First-principles data

tetragonal Be1 Co2 Re1 Ti2 (space group P4/mmm, #123) was studied in r2SCAN, where its maximum local magnetic moment equals 1.15 Bohr magnetons, its volume magnetization μ<sub>0M</sub> equals 0.00 T, its abs(P(E<sub>F</sub>)) equals 0.00 % and its energy of the lowest non-ferromagnetic order relative to the ferromagnetic state equals -67.3 meV per magnetic atom. Hf7Ti2CdSn2 (space group P4/mmm) was studied in r2SCAN, where its maximum local magnetic moment equals 0.72 Bohr magnetons, its volume magnetization μ<sub>0M</sub> equals 0.00 T, its abs(P(E<sub>F</sub>)) equals 0.00 % and its energy of the lowest non-ferromagnetic order relative to the ferromagnetic state equals -24.9 meV per magnetic atom.